Relaxed structures from a DFT study of a P vacancy near the interface of pseudomorphic In0.5Ga0.5As on InP(001)

They can include metastable forms and reference structures, such as a clean host or a free molecule. Learned potentials proposed many of the starting structures, and made any amorphous part.

A periodic cell (As56Ga24In72P39, charge +1), relaxed in r2SCAN:
191
Lattice="11.8138 0 0 0 11.8138 0 0 0 35.5036" pbc="T T T"
As 4.366 1.566 0.757
As 10.28 1.562 0.76
As 1.523 4.323 0.752
As 7.431 4.335 0.76
As 4.376 7.475 0.754
As 10.267 7.467 0.753
As 1.531 10.245 0.755
As 7.436 10.235 0.757
Ga 2.947 2.95 2.236
Ga 8.857 2.95 2.234
In 5.901 5.905 2.205
In 11.804 5.897 2.194
Ga 2.953 8.86 2.231
Ga 8.857 8.854 2.237
In 5.901 11.808 2.198
In 11.811 11.807 2.205
As 1.599 1.456 3.682
As 7.505 1.456 3.677
As 4.298 4.443 3.681
As 10.207 4.443 3.681
As 1.597 7.362 3.67
As 7.505 7.363 3.683
As 10.207 10.348 3.682
As 4.301 10.351 3.681
In 5.904 2.95 5.133
In 11.811 2.951 5.135
In -0.001 8.854 5.132
In 5.904 8.858 5.135
Ga 2.947 5.905 5.158
Ga 8.857 5.904 5.162
Ga 2.951 11.811 5.162
Ga 8.857 11.811 5.16
As 4.316 1.476 6.614
As 10.222 1.475 6.613
As 1.585 4.428 6.613
As 7.492 4.427 6.613
As 4.314 7.382 6.612
As 10.223 7.382 6.613
As 1.585 10.333 6.612
As 7.493 10.335 6.614
In 5.905 -0.001 8.09
Ga 2.952 2.953 8.071
Ga 8.858 2.952 8.072
In 5.904 5.906 8.088
In 11.812 5.906 8.09
Ga 2.951 8.859 8.071
Ga 8.859 8.859 8.071
In 11.812 11.812 8.088
As 1.595 1.484 9.547
As 7.502 1.484 9.548
As 4.308 4.423 9.547
As 10.215 4.422 9.547
As 1.595 7.391 9.547
As 7.502 7.391 9.547
As 4.309 10.329 9.547
As 10.216 10.329 9.547
Ga 2.953 0.001 11.003
Ga 8.86 0.001 11.003
In 0 2.954 11.022
In 5.906 2.954 11.021
Ga 2.953 5.908 11.003
Ga 8.86 5.907 11.003
In 0 8.861 11.021
In 5.907 8.861 11.021
As 4.318 1.463 12.482
As 10.224 1.462 12.482
As 1.588 4.448 12.482
As 7.495 4.446 12.482
As 4.317 7.37 12.482
As 10.226 7.369 12.482
As 1.589 10.353 12.482
As 7.495 10.354 12.482
Ga 2.955 2.957 13.914
Ga 8.861 2.955 13.915
Ga 2.955 8.864 13.915
Ga 8.862 8.863 13.914
In 0.001 0.002 13.975
In 5.908 0.004 13.977
In 0.001 5.91 13.978
In 5.907 5.909 13.975
As 1.603 1.512 15.412
As 7.511 1.512 15.418
As 4.306 4.401 15.416
As 10.212 4.401 15.415
As 1.605 7.42 15.419
As 7.51 7.418 15.412
As 4.306 10.309 15.416
As 10.213 10.308 15.416
Ga 2.956 0.007 16.837
Ga 8.864 0.004 16.842
Ga 2.957 5.91 16.841
Ga 8.859 5.91 16.837
In 0.001 2.954 16.91
In 5.909 2.959 16.915
In 0.002 8.867 16.915
In 5.912 8.865 16.909
As 4.366 1.381 18.34
As 10.274 1.381 18.342
As 1.544 4.532 18.335
As 7.453 4.536 18.342
As 4.374 7.287 18.338
As 10.269 7.287 18.336
As 7.452 10.441 18.34
As 1.544 10.451 18.34
In 0.003 0.011 19.947
In 5.913 0.008 19.94
In 2.958 2.962 19.889
In 8.863 2.958 19.894
In 5.914 5.913 19.945
In 11.808 5.903 19.93
In 2.965 8.874 19.877
In 8.866 8.867 19.89
P 1.47 1.52 21.415
P 7.38 1.506 21.405
P 4.44 4.413 21.406
P 10.347 4.412 21.412
P 1.473 7.413 21.374
P 7.394 7.407 21.415
P 4.442 10.321 21.405
P 10.347 10.32 21.406
In 2.972 0.028 22.847
In 2.939 5.918 22.826
In 8.864 0.008 22.858
In 5.912 2.96 22.899
In 11.805 2.963 22.92
In 8.867 5.898 22.876
In 0.008 8.849 22.869
In 5.931 8.879 22.891
P 4.436 7.35 24.346
P 1.455 10.363 24.343
P 4.428 1.484 24.368
P 10.335 1.464 24.373
P 7.382 4.444 24.373
P 1.504 4.466 24.381
P 10.353 7.4 24.378
P 7.403 10.351 24.369
In 3.154 9.065 25.652
In 5.937 0.032 25.832
In 8.851 2.946 25.833
In 11.733 5.83 25.811
In 2.968 2.964 25.86
In 5.904 5.895 25.872
In 8.87 8.878 25.86
In 11.799 11.811 25.872
P 1.476 1.482 27.308
P 7.39 1.484 27.337
P 10.326 4.418 27.348
P 4.333 4.527 27.341
P 7.388 7.385 27.308
P 10.439 10.235 27.342
P 4.459 10.365 27.343
In 2.708 6.107 28.677
In 0.215 8.598 28.657
In 2.922 0.002 28.809
In 0.012 2.942 28.812
In 5.857 2.993 28.783
In 8.851 5.919 28.815
In 5.91 8.83 28.806
In 8.902 11.762 28.783
P 4.417 1.484 30.246
P 10.327 1.469 30.25
P 7.374 4.418 30.25
P 1.476 4.461 30.229
P 4.357 7.382 30.207
P 10.376 7.388 30.224
P 1.47 10.256 30.201
P 7.39 10.322 30.246
In 5.907 0 31.711
In 2.952 2.972 31.736
In 5.864 5.899 31.685
In 11.795 5.89 31.728
In 8.883 8.858 31.732
In 11.807 11.767 31.681
In 8.849 2.941 31.754
In 2.956 8.865 31.758
P 1.464 1.439 33.16
P 7.372 1.447 33.206
P 10.327 4.437 33.208
P 4.425 4.454 33.205
P 1.466 7.355 33.2
P 7.367 7.354 33.16
P 10.344 10.348 33.203
P 4.438 10.361 33.202
In 11.811 2.93 34.648
In 5.913 8.852 34.648
In 2.946 0.005 34.702
In 5.9 2.951 34.662
In 2.941 5.908 34.72
In 8.838 5.904 34.701
In 0.001 8.848 34.666
In 8.859 11.806 34.715

A periodic cell (As56Ga24In72P39, charge +1), relaxed in r2SCAN:
191
Lattice="11.8138 0 0 0 11.8138 0 0 0 35.5036" pbc="T T T"
As 1.519 4.297 0.741
As 7.432 10.22 0.746
As 4.362 1.544 0.751
As 10.277 1.544 0.752
As 7.432 4.319 0.758
As 4.374 7.458 0.753
As 10.273 7.454 0.756
As 1.525 10.223 0.76
Ga 2.946 2.932 2.232
Ga 8.857 2.935 2.232
In 5.902 5.89 2.205
In 11.808 5.878 2.192
Ga 2.951 8.842 2.234
Ga 8.852 8.841 2.233
In 5.903 11.793 2.195
In 11.809 11.796 2.205
As 1.596 1.445 3.68
As 7.502 1.444 3.674
As 4.295 4.429 3.676
As 10.205 4.43 3.678
As 1.596 7.346 3.671
As 7.503 7.353 3.681
As 4.3 10.339 3.678
As 10.202 10.337 3.678
In 5.902 2.941 5.132
In 11.81 2.942 5.137
In 5.903 8.85 5.137
In 11.81 8.845 5.13
Ga 2.948 5.894 5.159
Ga 8.856 5.895 5.161
Ga 2.95 11.802 5.161
Ga 8.855 11.802 5.16
As 4.312 1.469 6.612
As 10.218 1.468 6.612
As 1.582 4.422 6.613
As 7.488 4.422 6.611
As 4.311 7.375 6.611
As 10.22 7.376 6.612
As 1.581 10.327 6.61
As 7.489 10.33 6.613
Ga 2.949 2.95 8.073
Ga 8.855 2.949 8.072
In 5.903 5.903 8.091
In 11.81 5.903 8.091
Ga 2.949 8.856 8.072
Ga 8.857 8.857 8.073
In 5.903 11.81 8.091
In 11.81 11.809 8.09
As 1.59 1.485 9.548
As 7.497 1.485 9.548
As 4.304 4.422 9.548
As 10.211 4.422 9.547
As 1.59 7.391 9.548
As 7.497 7.392 9.548
As 4.304 10.329 9.547
As 10.211 10.329 9.548
Ga 2.95 0.004 11.005
Ga 8.856 0.004 11.005
In 5.903 2.957 11.024
In 11.81 2.959 11.025
Ga 2.949 5.911 11.006
Ga 8.857 5.911 11.005
In 5.903 8.865 11.024
In 11.811 8.864 11.024
As 4.313 1.468 12.483
As 10.219 1.469 12.483
As 1.582 4.456 12.486
As 7.49 4.453 12.482
As 4.311 7.376 12.484
As 10.22 7.376 12.484
As 1.583 10.36 12.483
As 7.489 10.362 12.484
Ga 2.951 2.965 13.917
Ga 8.856 2.965 13.918
Ga 2.95 8.873 13.919
Ga 8.857 8.872 13.918
In 5.904 0.013 13.983
In 11.811 0.012 13.978
In 5.904 5.918 13.978
In 11.811 5.922 13.986
As 1.597 1.524 15.415
As 7.505 1.526 15.422
As 4.302 4.412 15.417
As 10.205 4.413 15.419
As 1.598 7.437 15.425
As 7.504 7.431 15.415
As 4.298 10.321 15.42
As 10.207 10.322 15.417
Ga 2.949 0.021 16.845
Ga 8.86 0.02 16.846
Ga 2.954 5.925 16.843
Ga 8.854 5.926 16.844
In 5.906 2.976 16.922
In 11.81 2.97 16.914
In 5.905 8.878 16.913
In 11.811 8.889 16.924
As 4.356 1.401 18.344
As 10.269 1.401 18.346
As 1.538 4.551 18.335
As 4.367 7.302 18.343
As 10.266 7.306 18.338
As 7.445 10.457 18.338
As 7.445 4.556 18.35
As 1.532 10.479 18.354
In 5.908 0.027 19.937
In 2.95 2.985 19.895
In 8.865 2.983 19.901
In 11.809 5.927 19.936
In 2.948 8.884 19.88
In 8.862 8.889 19.891
In 0.002 0.053 19.97
In 5.907 5.934 19.959
P 7.373 1.529 21.4
P 1.45 1.585 21.444
P 4.423 4.439 21.417
P 10.35 4.439 21.416
P 1.468 7.428 21.39
P 7.401 7.422 21.419
P 4.427 10.341 21.393
P 10.342 10.344 21.404
In 2.958 0.059 22.823
In 8.864 0.039 22.85
In 5.904 2.981 22.894
In 2.905 5.909 22.863
In 8.893 5.93 22.895
In 11.787 8.849 22.878
In 5.922 8.896 22.866
In 0.005 3.065 22.985
P 4.441 7.36 24.335
P 1.44 10.391 24.314
P 7.376 10.383 24.34
P 4.408 1.508 24.356
P 10.339 1.498 24.36
P 7.39 4.458 24.358
P 10.372 7.392 24.412
P 1.434 4.606 24.505
In 3.168 9.112 25.583
In 5.926 0.06 25.816
In 2.907 2.982 25.812
In 8.892 3.003 25.828
In 5.943 5.934 25.85
In 8.855 8.9 25.794
In 11.787 0.02 25.852
In 0.105 6.219 26.144
P 1.478 1.477 27.301
P 7.428 1.483 27.301
P 4.442 4.421 27.276
P 10.378 4.482 27.304
P 7.426 7.385 27.3
P 10.378 10.281 27.297
P 4.46 10.364 27.323
In 0.099 8.533 28.47
In 5.913 2.908 28.786
In 11.784 2.934 28.755
In 8.858 5.867 28.809
In 5.94 8.833 28.757
In 2.902 11.781 28.795
In 8.888 11.766 28.774
In 3.094 5.709 28.963
P 1.424 10.156 30.093
P 4.407 1.447 30.239
P 10.334 1.454 30.239
P 4.428 7.401 30.247
P 10.366 7.375 30.198
P 7.388 10.312 30.24
P 1.438 4.376 30.28
P 7.373 4.387 30.256
In -0.001 11.702 31.618
In 5.91 5.873 31.727
In 11.785 5.91 31.725
In 8.886 8.84 31.713
In 2.906 8.854 31.731
In 5.9 11.788 31.709
In 2.955 2.897 31.775
In 8.858 2.916 31.753
P 1.446 1.368 33.153
P 7.37 1.425 33.2
P 4.424 4.427 33.203
P 10.336 4.422 33.197
P 1.468 7.338 33.204
P 7.392 7.346 33.177
P 4.418 10.328 33.18
P 10.347 10.329 33.186
In 11.811 2.899 34.631
In 5.903 8.835 34.641
In 5.904 2.928 34.664
In 2.945 5.884 34.721
In 8.855 5.881 34.71
In 11.809 8.837 34.663
In 2.945 11.782 34.705
In 8.862 11.785 34.704

A periodic cell (As56Ga24In72P39, charge +1), relaxed in HSE06:
191
Lattice="11.8138 0 0 0 11.8138 0 0 0 35.5036" pbc="T T T"
As 4.363 1.537 0.732
As 10.277 1.538 0.734
As 1.516 4.301 0.724
As 7.429 4.322 0.74
As 10.274 7.448 0.738
As 4.373 7.451 0.735
As 1.522 10.227 0.742
As 7.428 10.224 0.728
Ga 2.945 2.931 2.215
Ga 8.856 2.934 2.216
In 5.901 5.889 2.191
In 11.808 5.877 2.18
Ga 2.95 8.841 2.219
Ga 8.851 8.841 2.216
In 5.902 11.792 2.182
In 11.807 11.795 2.191
As 1.59 1.446 3.668
As 7.496 1.444 3.663
As 4.299 4.428 3.664
As 10.209 4.428 3.667
As 1.59 7.346 3.66
As 7.497 7.353 3.669
As 4.303 10.337 3.666
As 10.206 10.335 3.666
In 5.902 2.94 5.125
In 11.809 2.941 5.129
Ga 2.947 5.893 5.15
In 5.902 8.849 5.129
In 11.809 8.845 5.122
Ga 8.855 5.895 5.151
Ga 2.949 11.801 5.151
Ga 8.854 11.801 5.15
As 4.315 1.469 6.607
As 10.221 1.468 6.607
As 1.577 4.421 6.608
As 7.483 4.421 6.606
As 4.314 7.374 6.606
As 10.223 7.375 6.606
As 1.576 10.326 6.604
As 7.484 10.329 6.608
Ga 2.949 2.949 8.071
Ga 8.855 2.949 8.07
In 5.902 5.903 8.087
In 11.809 5.903 8.087
Ga 2.948 8.855 8.069
Ga 8.856 8.856 8.07
In 5.902 11.81 8.087
In 11.809 11.809 8.086
As 1.584 1.484 9.548
As 7.492 1.484 9.548
As 4.308 4.423 9.549
As 10.215 4.423 9.548
As 1.585 7.391 9.548
As 7.492 7.391 9.548
As 4.308 10.329 9.547
As 10.215 10.33 9.548
Ga 2.949 0.004 11.009
Ga 8.855 0.004 11.009
In 5.903 2.957 11.026
In 11.81 2.959 11.027
Ga 2.948 5.911 11.01
Ga 8.856 5.911 11.009
In 5.903 8.865 11.026
In 11.81 8.864 11.026
As 4.316 1.47 12.489
As 10.222 1.471 12.489
As 1.577 4.455 12.492
As 7.485 4.452 12.489
As 4.315 7.378 12.49
As 10.224 7.377 12.49
As 1.578 10.359 12.489
As 7.485 10.36 12.49
Ga 2.95 2.966 13.928
Ga 8.856 2.966 13.929
Ga 2.949 8.874 13.93
Ga 8.857 8.873 13.928
In 5.904 0.013 13.989
In 11.81 0.012 13.984
In 5.903 5.919 13.984
In 11.81 5.922 13.991
As 1.591 1.522 15.428
As 7.499 1.524 15.433
As 4.306 4.416 15.43
As 10.209 4.417 15.431
As 1.593 7.435 15.436
As 7.498 7.429 15.427
As 4.302 10.324 15.432
As 10.211 10.325 15.43
Ga 2.948 0.022 16.863
Ga 8.86 0.021 16.864
In 5.905 2.976 16.933
In 11.81 2.971 16.925
Ga 2.953 5.926 16.86
Ga 8.853 5.927 16.862
In 5.904 8.879 16.925
In 11.811 8.89 16.934
As 4.359 1.408 18.362
As 10.271 1.408 18.365
As 1.534 4.547 18.354
As 7.441 4.55 18.369
As 4.368 7.309 18.361
As 10.269 7.313 18.356
As 1.528 10.473 18.372
As 7.442 10.453 18.357
In 2.949 2.987 19.913
In 8.864 2.984 19.92
In 11.808 5.929 19.949
In 2.947 8.885 19.899
In 8.862 8.89 19.909
In 5.908 0.029 19.951
In 0.001 0.054 19.982
In 5.905 5.935 19.971
P 7.372 1.529 21.414
P 4.421 4.443 21.43
P 10.348 4.442 21.429
P 1.468 7.427 21.404
P 7.4 7.421 21.428
P 4.426 10.345 21.406
P 10.342 10.347 21.418
P 1.449 1.585 21.454
In 2.957 0.063 22.832
In 8.863 0.04 22.861
In 5.903 2.984 22.901
In 2.903 5.911 22.875
In 8.891 5.932 22.903
In 5.923 8.897 22.87
In 11.787 8.851 22.886
In 0.004 3.065 22.99
P 4.442 7.362 24.34
P 1.441 10.393 24.319
P 7.374 10.384 24.346
P 4.408 1.511 24.363
P 10.339 1.501 24.366
P 7.389 4.459 24.364
P 10.368 7.396 24.415
P 1.432 4.605 24.511
In 3.18 9.125 25.575
In 5.927 0.062 25.817
In 2.905 2.982 25.814
In 8.89 3.003 25.83
In 8.853 8.9 25.796
In 11.787 0.021 25.853
In 5.943 5.934 25.851
In 0.091 6.212 26.14
P 1.476 1.477 27.3
P 7.426 1.483 27.3
P 4.444 4.418 27.274
P 10.373 4.479 27.307
P 7.424 7.385 27.3
P 10.373 10.285 27.292
P 4.463 10.367 27.323
In 0.079 8.543 28.476
In 5.913 2.906 28.783
In 11.783 2.933 28.752
In 8.854 5.866 28.806
In 5.94 8.834 28.753
In 2.901 11.781 28.79
In 8.886 11.768 28.769
In 3.113 5.691 28.975
P 1.423 10.158 30.087
P 4.405 1.445 30.232
P 10.334 1.453 30.233
P 4.43 7.401 30.242
P 10.36 7.369 30.196
P 7.386 10.312 30.234
P 1.437 4.374 30.276
P 7.37 4.387 30.251
In 11.812 11.702 31.612
In 8.857 2.915 31.741
In 5.911 5.873 31.722
In 11.784 5.908 31.718
In 8.882 8.838 31.704
In 2.904 8.853 31.72
In 5.898 11.786 31.701
In 2.953 2.893 31.766
P 1.444 1.369 33.142
P 7.369 1.426 33.186
P 4.421 4.423 33.19
P 10.335 4.419 33.184
P 1.467 7.339 33.191
P 7.39 7.347 33.168
P 4.416 10.325 33.166
P 10.345 10.325 33.172
In 5.903 2.926 34.649
In 11.81 2.898 34.618
In 5.899 8.834 34.629
In 11.807 8.836 34.649
In 2.943 5.882 34.703
In 8.854 5.88 34.692
In 2.944 11.78 34.686
In 8.86 11.784 34.684

A periodic cell (As56Ga24In72P39, net moment 1 μB), relaxed in HSE06:
191
Lattice="11.8138 0 0 0 11.8138 0 0 0 35.5036" pbc="T T T"
As 4.378 1.545 0.725
As 10.292 1.548 0.72
As 1.531 4.312 0.716
As 7.447 4.332 0.727
As 4.395 7.463 0.72
As 10.29 7.454 0.73
As 1.54 10.235 0.73
As 7.446 10.232 0.719
Ga 2.957 2.938 2.204
Ga 8.869 2.939 2.202
In 0.006 5.884 2.17
In 5.914 5.895 2.175
Ga 2.967 8.849 2.204
Ga 8.865 8.846 2.205
In 0.007 11.801 2.174
In 5.915 11.797 2.17
As 1.6 1.451 3.662
As 7.508 1.45 3.655
As 4.312 4.436 3.656
As 10.219 4.434 3.661
As 1.603 7.354 3.652
As 7.507 7.359 3.662
As 4.315 10.344 3.661
As 10.219 10.343 3.658
In 0.003 2.945 5.122
In 5.91 2.944 5.116
Ga 2.956 5.899 5.142
Ga 8.863 5.899 5.144
In 0.005 8.849 5.113
In 5.91 8.852 5.122
Ga 2.957 11.806 5.144
Ga 8.863 11.806 5.143
As 4.322 1.475 6.604
As 10.227 1.473 6.604
As 1.583 4.427 6.603
As 7.489 4.425 6.602
As 4.321 7.38 6.603
As 10.229 7.381 6.602
As 1.582 10.331 6.601
As 7.49 10.334 6.604
Ga 2.952 2.953 8.069
Ga 8.858 2.952 8.069
In 5.905 5.904 8.086
In 11.812 5.905 8.085
Ga 2.951 8.859 8.068
Ga 8.859 8.859 8.069
In 5.905 11.812 8.085
In 11.812 11.81 8.085
As 1.585 1.487 9.548
As 7.492 1.487 9.548
As 4.309 4.426 9.55
As 10.216 4.426 9.548
As 1.585 7.394 9.548
As 7.492 7.394 9.548
As 4.309 10.332 9.548
As 10.216 10.333 9.549
Ga 2.947 0.005 11.013
Ga 8.853 0.006 11.013
In 5.901 2.958 11.03
In 11.807 2.959 11.031
Ga 2.946 5.913 11.014
Ga 8.854 5.912 11.013
In 5.9 8.865 11.031
In 11.808 8.865 11.03
As 4.312 1.471 12.493
As 10.218 1.472 12.494
As 1.573 4.456 12.495
As 7.481 4.454 12.492
As 4.31 7.379 12.495
As 10.219 7.378 12.493
As 1.574 10.361 12.492
As 7.48 10.362 12.493
Ga 2.943 2.965 13.937
Ga 8.848 2.965 13.94
Ga 2.94 8.873 13.941
Ga 8.849 8.872 13.937
In 5.896 0.012 13.999
In 11.803 0.011 13.996
In 5.896 5.917 13.995
In 11.803 5.921 14.001
As 1.583 1.523 15.435
As 7.489 1.524 15.441
As 4.296 4.414 15.436
As 10.2 4.416 15.439
As 1.579 7.435 15.444
As 7.489 7.429 15.435
As 4.293 10.324 15.439
As 10.202 10.322 15.436
Ga 2.936 0.02 16.879
Ga 8.847 0.016 16.877
In 5.891 2.972 16.95
In 11.8 2.971 16.941
Ga 2.939 5.923 16.874
Ga 8.842 5.925 16.878
In 5.891 8.876 16.941
In 11.793 8.885 16.954
As 4.343 1.407 18.377
As 10.259 1.403 18.37
As 1.522 4.546 18.366
As 7.424 4.551 18.378
As 4.35 7.307 18.368
As 10.247 7.312 18.376
As 7.428 10.45 18.368
As 1.517 10.466 18.379
In 2.928 2.981 19.944
In 8.847 2.978 19.929
In 2.929 8.878 19.926
In 8.825 8.878 19.945
In 5.886 0.017 19.972
In 11.801 0.045 19.996
In 5.883 5.934 19.989
In 11.8 5.934 19.971
P 7.354 1.524 21.416
P 4.397 4.45 21.446
P 10.33 4.439 21.425
P 1.456 7.423 21.428
P 4.409 10.335 21.422
P 10.328 10.336 21.421
P 1.444 1.555 21.467
P 7.336 7.433 21.46
In 2.932 0.013 22.887
In 8.842 0.025 22.865
In 5.881 2.981 22.909
In 2.92 5.941 22.931
In 8.855 5.931 22.89
In 11.798 8.881 22.92
In 11.803 3.047 22.977
In 5.83 8.876 22.96
P 7.36 10.37 24.348
P 4.399 1.501 24.364
P 10.313 1.5 24.352
P 7.365 4.461 24.364
P 10.337 7.391 24.382
P 1.475 10.343 24.378
P 1.421 4.571 24.492
P 4.321 7.433 24.466
In 5.891 0.024 25.824
In 11.787 0.007 25.803
In 2.893 2.965 25.821
In 8.843 2.97 25.826
In 5.902 5.963 25.819
In 8.848 8.892 25.799
In 2.788 8.86 26.049
In 11.808 6.112 26.086
P 1.476 1.448 27.297
P 7.414 1.447 27.295
P 4.457 4.405 27.263
P 10.319 4.416 27.311
P 7.411 7.381 27.296
P 10.4 10.273 27.271
P 4.452 10.358 27.307
In 0.259 8.547 28.301
In 11.797 2.917 28.734
In 5.94 8.872 28.731
In 5.94 2.909 28.772
In 8.88 5.897 28.794
In 2.951 11.778 28.788
In 8.914 11.755 28.751
In 3.16 5.697 28.967
P 10.454 7.415 30.104
P 1.443 10.176 30.082
P 10.348 1.448 30.231
P 4.43 1.466 30.238
P 1.454 4.384 30.248
P 7.394 4.404 30.242
P 4.46 7.412 30.244
P 7.416 10.31 30.231
In 8.947 8.829 31.648
In 0.025 11.705 31.599
In 2.968 2.913 31.749
In 8.875 2.924 31.721
In 5.937 5.884 31.713
In 11.797 5.932 31.67
In 2.917 8.866 31.699
In 5.925 11.792 31.683
P 1.463 1.385 33.135
P 7.433 7.361 33.144
P 7.388 1.435 33.179
P 4.44 4.437 33.185
P 10.359 4.436 33.16
P 1.481 7.343 33.176
P 4.438 10.332 33.157
P 10.366 10.328 33.163
In 0.012 2.914 34.599
In 5.918 2.933 34.634
In 0.012 8.839 34.632
In 5.93 8.84 34.602
In 2.958 5.894 34.687
In 8.877 5.887 34.669
In 2.964 11.789 34.667
In 8.879 11.787 34.664

A periodic cell (As56Ga24In72P39, charge -1), relaxed in HSE06:
191
Lattice="11.8138 0 0 0 11.8138 0 0 0 35.5036" pbc="T T T"
As 4.369 1.56 0.705
As 10.287 1.572 0.705
As 1.53 4.351 0.716
As 7.438 4.352 0.706
As 4.398 7.484 0.696
As 10.258 7.461 0.694
As 1.529 10.241 0.717
As 7.435 10.241 0.707
In 5.904 -0.001 2.148
In 11.798 5.91 2.147
In 0.001 0.004 2.152
Ga 2.95 2.951 2.185
Ga 8.861 2.957 2.181
In 5.905 5.911 2.152
Ga 2.966 8.86 2.182
Ga 8.86 8.857 2.183
As 7.503 1.461 3.642
As 4.309 4.446 3.645
As 1.597 7.367 3.638
As 10.216 10.354 3.643
As 1.596 1.461 3.651
As 10.214 4.447 3.651
As 7.503 7.368 3.65
As 4.312 10.355 3.651
Ga 2.954 0.001 5.133
Ga 8.86 0.001 5.128
In -0.001 2.955 5.107
In 5.907 2.954 5.103
Ga 2.95 5.907 5.126
Ga 8.859 5.908 5.133
In 0.003 8.862 5.1
In 5.908 8.861 5.108
As 4.323 1.48 6.597
As 10.228 1.478 6.597
As 1.584 4.431 6.597
As 7.489 4.429 6.598
As 4.32 7.385 6.595
As 10.231 7.388 6.595
As 1.583 10.337 6.597
As 7.492 10.338 6.597
In -0.001 0.001 8.08
In 5.907 0.002 8.08
Ga 2.953 2.956 8.065
Ga 8.86 2.954 8.064
In 0 5.91 8.079
In 5.905 5.909 8.079
Ga 2.953 8.861 8.063
Ga 8.861 8.862 8.064
As 1.591 1.485 9.548
As 7.498 1.485 9.548
As 4.315 4.425 9.549
As 10.222 4.425 9.547
As 1.591 7.392 9.548
As 7.498 7.392 9.548
As 4.315 10.331 9.547
As 10.222 10.331 9.549
Ga 2.954 0.001 11.015
Ga 8.86 0.002 11.016
In -0.001 2.956 11.033
In 5.907 2.955 11.033
Ga 2.953 5.91 11.017
Ga 8.861 5.908 11.016
In 0 8.861 11.034
In 5.906 8.862 11.034
As 4.323 1.462 12.498
As 10.228 1.464 12.499
As 1.584 4.447 12.499
As 7.492 4.446 12.498
As 4.32 7.372 12.501
As 10.232 7.369 12.501
As 1.584 10.354 12.498
As 7.49 10.355 12.498
Ga 2.954 2.955 13.947
Ga 8.86 8.862 13.947
In -0.001 0.002 14.006
In 5.908 0.003 14.01
Ga 8.86 2.956 13.952
In 0.004 5.908 14.012
In 5.908 5.909 14.006
Ga 2.95 8.864 13.953
As 1.597 1.51 15.445
As 4.312 4.4 15.446
As 7.504 7.417 15.446
As 4.31 10.31 15.45
As 10.215 10.309 15.446
As 7.504 1.51 15.454
As 10.217 4.401 15.451
As 1.598 7.418 15.457
Ga 2.951 0.005 16.894
Ga 8.861 -0.001 16.899
Ga 2.966 5.911 16.897
Ga 8.861 5.912 16.895
In 0.001 2.952 16.964
In 5.906 2.958 16.968
In 5.905 8.86 16.962
In 11.8 8.86 16.968
As 4.36 1.389 18.391
As 10.279 1.377 18.391
As 1.537 4.537 18.378
As 7.446 4.536 18.389
As 4.389 7.279 18.4
As 10.251 7.3 18.401
As 1.541 10.427 18.379
As 7.447 10.426 18.39
In 2.949 8.848 19.95
In 2.953 2.979 19.958
In 8.867 2.965 19.951
In 0.005 5.925 19.996
In 5.945 5.922 20.043
In 8.822 8.85 20
In 0 11.793 20.004
In 5.901 11.807 19.994
P 1.469 1.502 21.424
P 7.377 1.5 21.424
P 10.34 4.438 21.439
P 4.441 10.293 21.436
P 4.429 4.445 21.459
P 1.47 7.409 21.454
P 10.351 10.285 21.46
P 7.378 7.406 21.561
In 5.919 2.976 22.922
In 11.81 2.969 22.918
In 2.957 11.804 22.875
In 8.846 11.796 22.885
In 2.955 5.942 22.965
In 8.964 5.938 23.018
In 11.812 8.831 23.001
In 5.803 8.834 23.05
P 4.471 1.431 24.334
P 10.284 1.513 24.335
P 1.503 4.398 24.374
P 7.361 4.486 24.383
P 7.414 10.298 24.381
P 1.461 10.392 24.368
P 10.542 7.279 24.585
P 4.216 7.479 24.582
In 11.774 0.06 25.795
In 2.992 2.896 25.795
In 8.829 2.981 25.837
In 5.843 5.954 25.847
In 8.922 8.817 25.846
In 5.938 11.79 25.836
In 0.366 5.798 26.228
In 2.59 8.979 26.217
P 1.475 1.478 27.298
P 7.382 1.478 27.299
P 4.415 4.404 27.273
P 10.33 4.386 27.318
P 7.382 7.385 27.302
P 4.439 10.386 27.318
P 10.354 10.364 27.274
In 2.555 5.798 28.396
In 0.403 8.965 28.382
In 2.999 0.061 28.795
In 11.767 2.896 28.794
In 5.926 2.988 28.762
In 8.93 5.951 28.756
In 5.836 8.819 28.754
In 8.841 11.78 28.761
P 4.209 7.285 30.015
P 10.55 7.498 30.012
P 1.449 4.373 30.234
P 7.409 4.474 30.212
P 7.366 10.282 30.211
P 1.512 10.377 30.228
P 10.285 1.442 30.261
P 4.471 1.527 30.262
In 5.801 5.935 31.552
In 11.807 5.943 31.601
In 2.958 8.825 31.637
In 8.964 8.832 31.583
In 2.958 2.966 31.725
In 8.841 2.975 31.712
In 5.924 11.794 31.676
In 11.807 11.8 31.684
P 7.377 7.364 33.037
P 10.348 4.483 33.136
P 1.47 7.362 33.145
P 4.43 10.327 33.137
P 1.469 1.455 33.172
P 7.377 1.456 33.173
P 4.439 4.478 33.163
P 10.339 10.332 33.161
In 5.901 2.963 34.606
In 11.811 2.977 34.595
In 8.821 5.918 34.6
In 0.005 8.845 34.606
In 5.944 8.849 34.555
In 2.954 11.791 34.642
In 2.948 5.923 34.654
In 8.865 11.805 34.652
